At the r²SCAN level, an O atom (bonded to 4 In; 3.56 Å from the defect) at an O vacancy (charge +2; the missing O was bonded to 3 In; nearest metals In at 2.0 Å, In at 2.0 Å, In at 2.2 Å, In at 3.4 Å and In at 3.4 Å) in a-InZnO (In:Zn = 2:1) (remark: such values missed their lab check; a learned potential made the glass; the sign means little, as η is near 1) shows a C_Q(¹⁷O) of 1.52 MHz and an EFG asymmetry parameter η of 0.91.
At the PBEsol ΔSCF on r2SCAN+rVV10 geometries level, a surface Y atom (bonded to 5 O, and to O of the adsorbate; 0.8 Å below the adsorbate-free surface's top heavy atom; one of 2 alike) beside reacted MeOH (split into CH3O (on Y) and H (on O)) on bare (111) surface of cubic bixbyite Y2O3 (θ = 0.52 nm⁻²) (remark: its lab check passed, but had no case like this; other products may be lower; less sure for a transition metal in a compound) shows a XPS chemical shift of Y 3d5/2 from the substrate component of 0.28 eV.